According to PET-OMat-S (machine-learned potential), BaTaAu₄Al₄ in P4mm, no. 99 has a formation enthalpy of -0.27 eV/atom.
According to PET-MAD-S 1.6 (machine-learned potential), Pb₅STe₄ in I4/mmm, no. 139 (remark: without LO-TO splitting) has a highest-frequency Γ mode without LO–TO splitting of 176 cm-1.
At the GGA-PBE level, w-boron nitride ((0001) in-plane biaxial strain of +0.75%) shows a softest optical mode frequency at q = 0 (negative if unstable) of 473.9 cm-1.
According to PET-OMat-S (machine-learned potential), GaAlPSb in R3m, no. 160 has a V/N of 25.3 Å3/atom.
According to MACE-MPA-0 (machine-learned potential), SnSi₄Ge₁₁ in Pm, no. 6 ((010) in-plane biaxial strain of -1%) has an E(ε) − E(0) of 2.210 meV/atom and an avg. in-plane stress (+ = tension) of -1.530 GPa.
At the GGA-PBE level, HfSn₃Se₈ in R3̄m, no. 166 (fixed HfSn₃S₈ cell) (remark: doubtful) shows a D(E) averaged from about 0.4 eV below to about 0.4 eV above E_F of 0.238 states/eV per atom.
At the GGA-PBEsol level, Co₅Cu₃ in Fmm2, no. 42 ((010) in-plane biaxial strain of -0.5%) shows a lattice constant a of 4.903 Å, a b lattice parameter of 8.163 Å, a cell parameter along the c axis of 8.536 Å, a D_calc of 9.436 g/cm³, a ⟨d_NN⟩ of 2.445 Å and a shortest Cu–neighbor distance in the first coordination shell of 2.440 Å.
According to GGA-PBEsol, ScAl3B2N6 in P1 has a formation enthalpy of -1.33 eV/atom.